DFT results

[r2SCAN] a-In–Ga–Zn–O with cation ratio In:Ga:Zn = 10:1:1, In atom (bonded to 6 O; 3.53 Å from the defect) at an O vacancy (charge +2; the missing O was bonded to 3 In; nearest metals In at 1.9 Å, In at 2.2 Å, In at 2.6 Å, In at 3.5 Å and In at 3.7 Å) (remark: not checked against measurements; a learned potential made the glass; the structure isn't a minimum in HSE06; includes a lasting rearrangement of the glass; without the cell's charged background, about 0.2 eV higher per unit of positive charge; with the core hole its sign may differ): initial-state In 1s binding-energy shift (relative to its element's mean in the defect-free film) = -0.41 eV, initial-state In 1s binding-energy shift (relative to the same atom without the defect) = -0.53 eV
[optB88-vdW//r2SCAN+rVV10] methylated amorphous SiO2 (a model of SiOCH), with 2.8 Si-CH3 and 1.4 OH per nm², reaction [CHO2]* + Ru(EtCp)2 → EtCp* + [CHO2]Ru(EtCp) (Ru(EtCp)2 = bis(ethylcyclopentadienyl)ruthenium) at a full inhibitor layer of HCOOH (bound by HCOOH + OH* → CHO2* + H2O; 1.4 per nm²), less one molecule per cell,, 1.45 nm² cell (remark: not checked against measurements; from a constrained structure, not a true saddle; one patch of a glass that a learned potential made; the slab may have a lower form): transition-state energy (relative to the separated reactants) = 2.43 eV, activation barrier (from the adsorbed state) = 3.31 eV
[transition-state theory on ωB97M-V//r2SCAN+rVV10] amorphous HfO2 with 6.7×10¹⁴ OH/cm², reaction [C2H5O]* + HfCl4 → Cl* + [C2H5O]HfCl3 at a full inhibitor layer of ethanol (bound by EtOH + OH* → C2H5O* + H2O; 5.9 per nm²), less one molecule per cell,, 1.19 nm² cell, gas at 10 Pa (remark: not checked against measurements; from a constrained structure, not a true saddle; one patch of a glass that a learned potential made; the top may be a constrained point on the way into the layer; with estimated vibrations): Arrhenius activation energy of the reaction from the adsorbed state (250 °C) = 0.12 eV, log10 of the rate constant of the reaction from the adsorbed state in s⁻¹ (250 °C) = 10.9, log10 of the reaction probability per collision (250 °C) = -0.4
[r2SCAN+rVV10//rev-vdW-DF2] the reaction SiCl* → Cl* + Si* on Si-terminated MnP-type RhSi(011) (axes b < a < c) (remark: not checked against measurements): reaction energy (each species adsorbed separately) = -0.35 eV
[ωB97M-V//ωB97X-D3(BJ)] the gas-phase ion-pair formation e⁻ + O3 → O2⁺ + O⁻ + e⁻, parent molecule: ozone (remark: not checked against measurements; spin-contaminated): thermochemical threshold energy at 0 K = 11.46 eV
[optB88-vdW//r2SCAN+rVV10] amorphous Si3N4 with 4.3 NH2 and 4.3 NH per nm², reaction N-H* + MoCl5 → N-MoCl4* + HCl at a full inhibitor layer of 1,2,4-triazole (bound by triazole + NH2* → C2H2N3* + NH3; 3.4 per nm²), less one molecule per cell,, 1.16 nm² cell (remark: not checked against measurements; its edge-sharing tetrahedra may be unusually reactive; one patch of a glass that a learned potential made; the slab has a lower form): reaction energy (from the separated reactants to the adsorbed products) = -0.55 eV, reaction energy (from the separated reactants to the separated products) = -0.28 eV
[optB88-vdW on rev-vdW-DF2 geometries] (111) face of bare copper, ordered monolayer of the phosphonic acid C11H26NO3P (R-PO(OH)2 → RPO3H* + ½ H2, R = 11-aminoundecyl), 3.64 molecules per nm², 1 per cell (remark: this kind of calculation missed its lab check; such changes were mostly too negative; noisy by about 0.05 eV): change in work function on coating = -1.88 eV
[PW6B95-D3(BJ)//ωB97X-D3(BJ)] gas-phase oxidative addition CoCp(CO) + H2 → CoH2Cp(CO) (remark: the same calculation in ωB97M-V missed its lab check on activation energies): transition-state enthalpy at 298 K (relative to the separated reactants, singlet path, step 2 of 2) = -2.3 kJ/mol
[r2SCAN+rVV10] amorphous organosilica (SiCOH) with a quarter of its siloxane linkages replaced by Si-CH2-Si (represented by Si32C16O48H32), reaction Si-O + HCl → Si-Cl + H-O of one molecule with one Si-O bond, at one 1.62 Å bond picked as typical, with the attacked Si bonded to 3 O and 1 C, and the leaving O to 2 Si at an angle of 142° to the bond, with the molecule beside it, before it reacts (remark: the glass is a bond-switching model): distance from the attacked Si to the leaving O = 1.62 Å, distance from the attacked Si to the molecule's Cl = 4.47 Å, distance from the molecule's Cl to the transferred H = 1.32 Å, distance from the leaving O to the transferred H = 5.69 Å
[DD-RSH-CAM] elemental silicon-I, substitutional Br (Br_Si) (remark: a charge may not be stable): transition level above valence band (+2/+1) = 0.19 eV, transition level below conduction band (+2/+1) = 0.89 eV
[PBE0-D3(BJ)/SMD//B3LYP-D4] the aqueous cleavage of the Si-N bond of Si(NH2)2-NH in the ring Si(NH2)2NH(SiH2NH)2 (a cluster model of silicon nitride) by HF with H3O⁺, 3 further explicit waters, etchant at 1 mol/L, its parts already together, associative path (remark: this method missed its lab check; the change with temperature is unreliable; probably overstates the barrier, as another protonated group would leave first; another path, with a much lower barrier, may be taken instead; ωB97M-V's Si-N barriers are far below those from measured etch rates): log10 of the Eyring rate per bond in s⁻¹ (80 °C, 1 mol/L of preassociated etchant) = 9.0
[rev-vdW-DF2 on r2SCAN+rVV10 geometries] Ru single atom on freestanding 1H-MoS2 (monolayer) with a 21.8° tilt grain boundary of 5-7 dislocation cores and S-S bonds (remark: the same calculation in r2SCAN+rVV10 missed its lab check): binding energy (at its deepest site, against the free atom, positive if bound) = 7.20 eV, energy relative to the free atom (at the transition state for passing through) = -5.80 eV, energy relative to an adatom on the pristine sheet (at its deepest site) = -4.01 eV, energy relative to an adatom on the pristine sheet (at the transition state for passing through) = -2.61 eV